Calculated properties

formula	space group	system	functional	DOS near EF (about ±0.2 eV) [states/eV per atom]	strain energy [meV per atom]	stress along the uniaxial loading direction (positive for tension) [GPa]
Bi2Te3-type In2Te3	R-3m, rhombohedral	-1.2% uniaxial strain parallel to [0001]	r2SCAN+D3(BJ)	0.223	0.359	-0.346